1. organosilicate glass (SiCOH) with two methyl groups to three Si (modelled as Si27C18O45H54), reaction Si-O + CH3OH → Si-OCH3 + H-O of one molecule with one Si-O bond, lowest found in a search over such bonds: r2SCAN+rVV10 (remark: barely checked against measurements; the glass is a bond-switching model; probably about 0.2 eV too low, to judge by coupled cluster on molecules) transition-state energy relative to the gas-phase molecule and pristine glass 0.70 eV